Computed values

Task: estimate the RPBE at r²SCAN's lattice result for the vacancy–Be complex (Vac_N–Be_Ga) in wurtzite GaN (charge 0, C3v symmetry, local vibrational mode: the 2nd highest of 3, 2-fold degenerate, in a phonon gap) (remark: its lab check passed, but had no case like this).
Answer: harmonic wavenumber 444 cm-1

Q: What does DFT (PBEsol) give for the band of the Mo-O stretch of O bonded to Mo (one mode per cell) at the reacting site before the step MoO2Cl* → MoO2* + Cl* (earlier: MoO2Cl2 dissociates at its bond to Cl) on bare buckled-dimer Ge(100)-p(2×2) surface (1.3 nm² surface cell)?
A: The harmonic wavenumber is 962 cm-1.

Q: What does DFT (PBEsol) give for the band of the skeletal bend at N bonded to two C and Hf (mixed with the skeletal bend at Hf bonded to three N and Si; 3 modes per cell) at the reacting site after the step Si-H* + Hf(NEtMe)4 → Si-Hf(NEtMe)3* + HNEtMe on Si0.5Ge0.5(100)-(2×1), with one H on each dimer atom (1.2 nm² cell) (remark: one random arrangement of the alloy; the product may have lower forms)?
A: The harmonic wavenumber (intensity-weighted mean) is 400 cm-1.

Task: estimate the r²SCAN+rVV10 result for the band of the Si-O stretch of OH bonded to Si (mixed with the bend of OH bonded to Si; motion of the slab's own bonds; the lower in wavenumber of 2 such; one mode per cell) at the reacting site after the step O-SiMe3* + BCl3 → O-BCl2* + SiMe3Cl (earlier: SiMe3(NMe2) binds at O-H and loses NMe2 as HNMe2) on OH-terminated α-cristobalite SiO2(101) with 4.9 single Si-OH groups per nm² (1.6 nm² surface cell) (remark: such values missed their lab check in r2SCAN+rVV10; the product may have lower forms).
Answer: harmonic wavenumber 887 cm-1

Q: What does DFT (PBEsol) give for the band of the bend of CH bonded to two C and Ru (mixed with the bend of CH bonded to two C and Ir; the 3rd highest in wavenumber of 6 such; 3 modes per cell) at the reacting site after the step RuCp2 → Ru(C5H5)* + C5H5* on Ir(111) with a (2×2) O adlayer at quarter-monolayer coverage in fcc hollows (1.0 nm² surface cell) (remark: such values missed their lab check in r2SCAN+rVV10; the product may have lower forms)?
A: The harmonic wavenumber (intensity-weighted mean) is 1026 cm-1.

Q: What does rev-vdW-DF2 give for the band of the bend of NH bonded to two Si (the 4th highest in wavenumber of 4 such; one mode per cell) at the reacting site after the step N-H* + SiCl4 → N-SiCl3* + HCl on β-Si3N4(0001) surface terminated with 6.0 NH2 and 6.0 NH per nm² (1.5 nm² surface cell) (remark: such values missed their lab check in r2SCAN+rVV10; the product may have lower forms)?
A: The harmonic wavenumber is 953 cm-1.

Task: estimate the HSE06 at r²SCAN's lattice result for the vacancy–C complex (Vac_Al–C_Al) in corundum (Al2O3) (charge +3, C3 symmetry, local vibrational mode: the 2nd highest of 2, mostly of atoms other than the defect's C) (remark: its lab check passed, but had no case like this; the ground state's spin is unsure).
Answer: harmonic wavenumber 1120 cm-1

Q: What does DFT (PBEsol) give for the band of the rock of CH3 bonded to Al and Rh (the lower in wavenumber of 2 such; one mode per cell) at the reacting site before the step Cl* + AlMe2* → AlMe2Cl (earlier: AlMe2Cl monomer dissociates at its bond to Cl) on clean Rh(111) (1.0 nm² surface cell) (remark: such values missed their lab check in r2SCAN+rVV10)?
A: The harmonic wavenumber is 570 cm-1.

Q: What does rev-vdW-DF2 give for the band of the N-C stretch of CH3 bonded to N (mixed with the N-C stretch of CH2 bonded to N and Ru; one mode per cell) at the reacting site after the step NMe2* → MeN=CH2* + H* (earlier: NMe2 is adsorbed alone) on bare Ru(0001) (1.0 nm² cell) (remark: such values missed their lab check in r2SCAN+rVV10; the product may have lower forms)?
A: The harmonic wavenumber is 1083 cm-1.

Q: What does r2SCAN meta-GGA give for the vacancy–N complex (Vac_Al–N_O) in rhombohedral AlLaO3 (space group R-3c, rhombohedral) (charge +2, C1 symmetry, local vibrational mode: the 3rd highest of 3 found about its light atoms) (remark: its lab check passed, but had no case like this)?
A: The harmonic wavenumber is 826 cm-1 and the harmonic wavenumber (¹⁵N in place of ¹⁴N at the defect's N) is 821 cm-1.

Task: estimate the r²SCAN+rVV10 result for the band of the N-H stretch of NH bonded to C and two Mo (one mode per cell) at the reacting site after the step aniline → NHPh* + H* (aniline dissociates at a bond to H) on clean Mo(110) (1.1 nm² surface cell) (remark: such values missed their lab check in r2SCAN+rVV10; the product may have lower forms).
Answer: harmonic wavenumber 3398 cm-1, anharmonic wavenumber (Morse estimate) 3221 cm-1 and harmonic wavenumber with D in place of H 2485 cm-1

Task: estimate the DFT (PBEsol) result for the band of the Si-O stretch of OH bonded to Si (mixed with the bend of OH bonded to Si; motion of the slab's own bonds; the higher in wavenumber of 2 such; one mode per cell) at the reacting site after the step H2O(g) → OH* + H* (at the two atoms of one dimer (bare Si and bare Ge)) on (2×1) Si(001) with H termination everywhere else (2.4 nm² surface cell) (remark: the product may have lower forms).
Answer: harmonic wavenumber 857 cm-1

Q: What does RPBE at r²SCAN's lattice give for the vacancy–Si complex (Vac_Hf–Si_Hf) in hafnon (HfSiO4) (charge -4, C2 symmetry, local vibrational mode: the 3rd highest of 3 found about its light atoms, in a phonon gap) (remark: its lab check passed, but had no case like this)?
A: The harmonic wavenumber is 728 cm-1.

Task: estimate the r2SCAN meta-GGA result for the C–S complex (C_i–S_C) in cubic diamond (C) (charge +2, C1 symmetry, local vibrational mode: the 2nd highest of 3 found about its light atoms, mostly of atoms other than the defect's C).
Answer: harmonic wavenumber 1546 cm-1

Q: What does HSE06 at r²SCAN's lattice give for the O–N complex (O_P–N_P) in zinc-blende GaP (charge 0, Cs symmetry, local vibrational mode: the 3rd highest of 5)?
A: The harmonic wavenumber (64-site cell, one k-point) is 473 cm-1.

Q: What does HSE06 at r²SCAN's lattice give for a vacancy of Cd next to interstitial H in zinc-blende CdTe (space group F-43m) (charge +1, Cs symmetry, local vibrational mode: the highest of 3 found about its light atoms, mainly a stretch of Te-H)?
A: The harmonic wavenumber (64-site cell, one k-point) is 2090 cm-1.

Q: What does r2SCAN meta-GGA give for Si on Hf's site next to Y on Hf's site in HfO2 (space group Pca21) (charge -1, C1 symmetry, local vibrational mode: the 3rd highest of 3, mainly a stretch of O-Si) (remark: its lab check passed, but had no case like this; may lie within the host's longitudinal optical band)?
A: The harmonic wavenumber is 815 cm-1 and the harmonic wavenumber (³⁰Si in place of ²⁸Si at the defect's Si) is 812 cm-1.

Task: estimate the r2SCAN meta-GGA result for N on O's site next to Y on Zr's site in monoclinic ZrO2 (space group P21/c) (charge +4, at a 3-fold site of O, C1 symmetry, local vibrational mode: the 2nd highest of 3, mainly a stretch of O-N) (remark: its lab check passed, but had no case like this; the structure may be metastable in r2SCAN).
Answer: harmonic wavenumber 1218 cm-1, harmonic wavenumber (¹⁵N in place of ¹⁴N at the defect's N) 1193 cm-1 and harmonic wavenumber (¹⁸O in place of ¹⁶O at an O 1.27 Å from the defect's N) 1194 cm-1

Q: What does r²SCAN+rVV10 give for the band of the O-H stretch of hydrogen-bonded OH bonded to Ga and In (one mode per cell) at the reacting site before the step O-H* + O-MoO2Cl* → (O)2MoO2* + HCl (earlier: MoO2Cl2 binds at O-H and loses Cl as HCl) on amorphous InGaZnO4 with a surface OH density of 6.9 nm⁻² (1.2 nm² surface cell) (remark: such values missed their lab check in r2SCAN+rVV10; one small patch, and a learned potential made the glass)?
A: The harmonic wavenumber is 3372 cm-1 and the harmonic wavenumber with D in place of H is 2459 cm-1.

Q: What does RPBE at r²SCAN's lattice give for the H–Ca complex (H_i–Ca_Al) in wurtzite AlN (charge +1, C1 symmetry, local vibrational mode: the 2nd highest of 3, a bend or wag of H across its bond to N)?
A: The harmonic wavenumber is 1024 cm-1.

Task: estimate the r2SCAN meta-GGA result for B on Si's site next to B on Si's site in 3C-SiC (space group F-43m) (3C polytype, charge -1, Cs symmetry, local vibrational mode: the highest of 4, mostly of atoms other than the defect's B and B, in a phonon gap) (remark: its lab check passed, but had no case like this).
Answer: harmonic wavenumber 716 cm-1 and harmonic wavenumber (¹⁰B in place of ¹¹B at both of the defect's B) 718 cm-1

Q: What does RPBE at r²SCAN's lattice give for the Ti–Si complex (Ti_Ga–Si_Ga) in monoclinic Ga2O3 (charge +1, at a 4-fold site of Ga and a 6-fold site of Ga, Cs symmetry, local vibrational mode: the 2nd highest of 4, mainly a stretch of O-Si) (remark: its lab check passed, but had no case like this)?
A: The harmonic wavenumber is 879 cm-1.

Task: estimate the rev-vdW-DF2 result for the band of the torsion of CH3 bonded to N (one mode per cell) at the reacting site after the step SiMe3(NMe2) → SiMe3* + NMe2* on bare GaAs(110) (1.4 nm² cell) (remark: the product may have lower forms).
Answer: harmonic wavenumber 305 cm-1

Q: What does DFT (PBEsol) give for the band of the W-O stretch of O bonded to Mo and W (mixed with the Mo-O stretch of O bonded to Mo and W; Mo-Cl stretch of Cl bonded to Mo; one mode per cell) at the reacting site after the step MoO2Cl2 → MoO2Cl* + Cl* on bare monoclinic WO3(001) (1.1 nm² cell) (remark: such values missed their lab check in r2SCAN+rVV10; the product may have lower forms; less sure, as it couples to atoms that were held)?
A: The harmonic wavenumber is 438 cm-1.

Task: estimate the r2SCAN meta-GGA result for the H–Hf complex (H_i–Hf_Ge) in quartz-type GeO2 (charge +1, C1 symmetry, local vibrational mode: the highest of 3, mainly a stretch of O-H) (remark: rough, as the stretch pulls hard on its neighbours).
Answer: harmonic wavenumber 2856 cm-1, harmonic wavenumber (D in place of the defect's H) 2088 cm-1 and harmonic wavenumber (¹⁸O in place of ¹⁶O at an O 1.01 Å from the defect's H) 2846 cm-1

Task: estimate the DFT (PBEsol) result for C on S's site next to Re on Mo's site in 2H-MoS2 (space group P63/mmc) (2H polytype, at the measured lattice, charge -1, Cs symmetry, local vibrational mode: the 3rd highest of 3).
Answer: harmonic wavenumber 578 cm-1

Task: estimate the PBEsol at r²SCAN's lattice result for the H–P complex (H_i–P_In) in zinc-blende InP (charge +1, C3v symmetry, local vibrational mode: the 3rd highest of 9 found about its light atoms, 2-fold degenerate) (remark: further local modes may be missing).
Answer: harmonic wavenumber (64-site cell, one k-point) 373 cm-1

Task: estimate the r2SCAN meta-GGA result for the Ga–C complex (Ga_In–C_O) in bixbyite In2O3 (charge +2, C1 symmetry, further mode above the host's phonon bands: the only one, largest on an O with 1 Ga and 3 In as neighbours).
Answer: harmonic wavenumber 649 cm-1